Simulation summary

orthorhombic Cu2PtNi [Pmmm, #47]
functional: PBEsol
calculated band gap: 0.00 eV